First-principles data

At the GLLB-SC level, Sr₆SeTe₅ (space group C2/m, no. 12) shows a computed Eg of 3.6 eV.